{"formula": "rhombohedral Ge3Si7", "sg": "R3m", "xc": "PBE", "lowest optical-branch frequency at the BZ center (negative for an imaginary mode) [cm-1]": 58.12}
{"formula": "orthorhombic HfO4Sn", "sg": "Cmmm", "case": "(010) plane strained biaxially by +0.8%", "xc": "PBEsol", "lowest optical-branch frequency at the BZ center (negative for an imaginary mode) [cm-1]": 115.8, "average ε∞": 4.573}
{"formula": "orthorhombic CrO12TeW2", "sg": "Imm2", "xc": "PET-OMat-S (machine-learned potential)", "lowest optical-branch frequency at the BZ center (negative for an imaginary mode) [cm-1]": -235.7}
{"formula": "trigonal Ge3Si", "sg": "P3m1", "xc": "Tersoff (force field)", "lowest optical-branch frequency at the BZ center (negative for an imaginary mode) [cm-1]": 74.22}
{"formula": "WSSe", "case": "sheet, -2% biaxial strain in its plane", "xc": "GFN1-xTB (tight binding)", "lowest optical-branch frequency at the BZ center (negative for an imaginary mode) [cm-1]": 216.1}
{"formula": "hexagonal MgN2Sn", "sg": "P-6m2", "xc": "PET-OMat-S (machine-learned potential)", "lowest optical-branch frequency at the BZ center (negative for an imaginary mode) [cm-1]": 203.7}
{"formula": "orthorhombic Au3S2TaTe2", "sg": "Cmm2", "xc": "MACE-MPA-0 (machine-learned potential)", "lowest optical-branch frequency at the BZ center (negative for an imaginary mode) [cm-1]": 15.25}
{"formula": "rhombohedral CLi2Mg2O", "sg": "R3m", "xc": "MACE-MPA-0+D3(BJ) (machine-learned potential)", "lowest optical-branch frequency at the BZ center (negative for an imaginary mode) [cm-1]": 236.4}
{"formula": "4H-SZn", "case": "(0001) plane strained biaxially by +1.5%", "lab value": "unstrained SZn (F-43m): refractive index = 2.26 (infrared ATR material); unstrained SZn (phase not stated): electronic permittivity = 5.07 (square of refractive index, labelled sodium D line); unstrained SZn (wurtzite, P63mc): size of the birefringence = 0.02", "xc": "PBEsol", "lowest optical-branch frequency at the BZ center (negative for an imaginary mode) [cm-1]": 52.83, "average ε∞": 6.042, "direction-averaged n(0)": 2.458, "signed birefringence (nε − nω)": -0.013}
{"formula": "B4 MgO", "case": "uniaxially strained by +2.4% along [0001]", "xc": "PBE+D3(BJ)", "lowest optical-branch frequency at the BZ center (negative for an imaginary mode) [cm-1]": 178.1}
{"formula": "GeS", "sg": "R3m", "xc": "r2SCAN", "remark": "doubtful: it relaxed to a cell whose proportions differ from the given one's by over 8%", "lowest optical-branch frequency at the BZ center (negative for an imaginary mode) [cm-1]": 170.1}
{"formula": "tetragonal CrN7Ti5Zr", "sg": "I4mm", "xc": "MACE-MPA-0 (machine-learned potential)", "lowest optical-branch frequency at the BZ center (negative for an imaginary mode) [cm-1]": 75.85}
{"formula": "wurtzite GaN", "sg": "P63mc", "case": "+3% biaxial strain in the (11-20) plane, other dimensions held", "xc": "GFN1-xTB (tight binding)", "lowest optical-branch frequency at the BZ center (negative for an imaginary mode) [cm-1]": 98.47}
{"formula": "rhombohedral Al2InN5Sc2", "sg": "R-3m", "case": "uniaxially strained by +2% along [0001]", "xc": "r2SCAN", "lowest optical-branch frequency at the BZ center (negative for an imaginary mode) [cm-1]": 107.4}
{"formula": "tetragonal Ca2FeNbO6", "sg": "P4/mmm", "xc": "MACE-MPA-0 (machine-learned potential)", "lowest optical-branch frequency at the BZ center (negative for an imaginary mode) [cm-1]": -94.62}
{"formula": "TiSi", "sg": "Cmmm", "xc": "PBE", "lowest optical-branch frequency at the BZ center (negative for an imaginary mode) [cm-1]": 139.9}
{"formula": "Cd2MgSeTe2", "sg": "P3m1", "xc": "PET-OMat-S+D3(BJ) (machine-learned potential)", "lowest optical-branch frequency at the BZ center (negative for an imaginary mode) [cm-1]": 21.89}
{"formula": "WC-type MoP", "xc": "PET-MAD-S 1.6 (machine-learned potential)", "lowest optical-branch frequency at the BZ center (negative for an imaginary mode) [cm-1]": 341.9}
{"formula": "Ni3O4", "sg": "Fd-3m", "case": "+3% biaxial strain in the (001) plane", "xc": "PET-OMat-S (machine-learned potential)", "lowest optical-branch frequency at the BZ center (negative for an imaginary mode) [cm-1]": 73.53}
{"formula": "tetragonal AsNb", "sg": "I4_1md", "xc": "PBEsol", "remark": "doubtful: the k-mesh, or the interpolation on it, may be too coarse", "lowest optical-branch frequency at the BZ center (negative for an imaginary mode) [cm-1]": 148.6}
{"formula": "InGaPSb", "sg": "Pmm2", "case": "-2.4% biaxial strain in the (001) plane, other dimensions held", "xc": "PBE", "lowest optical-branch frequency at the BZ center (negative for an imaginary mode) [cm-1]": 42.07}
{"formula": "rhombohedral N2SiZn", "sg": "R3m", "case": "(0001) plane strained biaxially by -0.8%", "xc": "PET-MAD-S 1.6+D3(BJ) (machine-learned potential)", "lowest optical-branch frequency at the BZ center (negative for an imaginary mode) [cm-1]": 179.2}
{"formula": "cubic LiO6Pb2Re", "sg": "Fm-3m", "xc": "MACE-MPA-0 (machine-learned potential)", "lowest optical-branch frequency at the BZ center (negative for an imaginary mode) [cm-1]": -164.4}
{"formula": "cubic BaZrO3", "sg": "Pm-3m", "xc": "PBE", "remark": "doubtful", "lowest optical-branch frequency at the BZ center (negative for an imaginary mode) [cm-1]": 97.22}
{"formula": "orthorhombic Ge3Si5", "sg": "Pmm2", "xc": "AM05", "lowest optical-branch frequency at the BZ center (negative for an imaginary mode) [cm-1]": 79.65}
{"formula": "InAl2", "sg": "I4/mmm", "case": "at 4 GPa", "xc": "PET-OMAD-S (machine-learned potential)", "lowest optical-branch frequency at the BZ center (negative for an imaginary mode) [cm-1]": 60.02}
{"formula": "GeBi2Te4", "case": "sheet", "xc": "PET-OMAD-S (machine-learned potential)", "lowest optical-branch frequency at the BZ center (negative for an imaginary mode) [cm-1]": 29.66}
{"formula": "monoclinic Al3Ga3In2N8", "sg": "Pm", "xc": "MACE-MPA-0 (machine-learned potential)", "lowest optical-branch frequency at the BZ center (negative for an imaginary mode) [cm-1]": 83.94}
{"formula": "rhombohedral Al4AsNSb2", "sg": "R3m", "xc": "MACE-MPA-0 (machine-learned potential)", "lowest optical-branch frequency at the BZ center (negative for an imaginary mode) [cm-1]": 45.23}
{"formula": "CdI2-type I2Mg", "xc": "CHGNet 0.3.0+D3(BJ) (machine-learned potential)", "lowest optical-branch frequency at the BZ center (negative for an imaginary mode) [cm-1]": 54.70}
{"formula": "cubic As2Mg3", "sg": "Pn-3m", "case": "+2.4% (001) biaxial strain, out-of-plane dimension fixed", "xc": "PBEsol", "lowest optical-branch frequency at the BZ center (negative for an imaginary mode) [cm-1]": -42.62}
{"formula": "SSn2Te", "case": "two-dimensional crystal", "xc": "PBE", "lowest optical-branch frequency at the BZ center (negative for an imaginary mode) [cm-1]": -96.59}